compound & symmetry & method & result \\
\hline
tetragonal PdPt$_{5}$Bi & P4/mmm, #123 & r2SCAN & n(Bi 6p) per atom summed over filled states 3.0; DOS-weighted average of E − E$_{F}$ over occupied Bi 6p states -4.24 eV \\
cubic MgRhCuGa & F$\bar{4}$3m, #216 & r2SCAN & V/N 13.9 Å³ per atom \\
rhombohedral Rb$_{2}$ZrTe$_{3}$O$_{12}$ & R$\bar{3}$m, #166 & r2SCAN & minimum Te–O interatomic distance 1.87 Å; minimum Zr–O interatomic distance 2.07 Å; minimum Rb–O interatomic distance 3.16 Å \\
tetragonal Sc$_{6}$GaAl & P4/mmm, #123 & r2SCAN & interband contribution to ε$_{2}$ at 3 eV 8.5; interband contribution to ε$_{2}$ at 5 eV 7.9 \\
orthorhombic Sc$_{3}$Sn$_{5}$ & Fddd, #70 & r2SCAN & Sc 3d PDOS at E$_{F}$ (states/eV/Sc atom) 0.70; Sn 5s PDOS at E$_{F}$ (states/eV/Sn atom) 0.053; Sn 5p PDOS at E$_{F}$ (states/eV/Sn atom) 0.22 \\
tetragonal Fe$_{14}$ZnSi & P4/mmm, #123 & r2SCAN & E$_{f}$ -0.05 eV atom⁻¹ \\
cubic CaY$_{2}$O$_{4}$ & Fd$\bar{3}$m, #227 & r2SCAN & n(Y 4d) per atom summed over filled states 1.2; centroid of the occupied Y 4d PDOS (E$_{VBM}$ = 0) -1.67 eV; n(O 2p) per atom summed over filled states 5.1; centroid of the occupied O 2p PDOS (E$_{VBM}$ = 0) -1.14 eV \\
orthorhombic Nb$_{5}$As$_{3}$ & Pnma, #62 & r2SCAN & bulk elastic modulus 187 GPa \\
triclinic Cd$_{2}$Co$_{3}$O$_{8}$ & P$\bar{1}$, #2 & r²SCAN+U & density-of-states mass of conduction electrons 6.4 m₀; effective conduction band density of states (300 K) 4e+20 cm⁻³; ΔE to next CB (same spin) 0.19 eV; energy separation to the opposite-spin conduction band minimum 0.02 eV; hole effective mass m$_{p}$* 3.0 m₀; valence band DOS mass 3.9 m₀ \\
monoclinic SnAs$_{4}$S$_{7}$ & P2$_{1}$/m, #11 & r²SCAN+rVV10 & E_above_hull 77 meV/atom; atomization energy per atom 3.28 eV atom⁻¹; ρ 3.96 g/cm³; formation enthalpy with spin-orbit coupling -0.177 eV atom⁻¹ \\
triclinic Na$_{4}$P$_{4}$O$_{12}$·4H$_{2}$O & P$\bar{1}$, #2 & r2SCAN & hole mass 15° off [1$\bar{1}$0] 11 m₀; hole mass 19° off [110] 29 m₀ \\
monoclinic FrEuPS$_{4}$ & P2$_{1}$/m, #11 & r²SCAN+rVV10 & E_above_hull 0.0 meV/atom; ρ 4.60 g/cm³; formation enthalpy with spin-orbit coupling -1.373 eV atom⁻¹ \\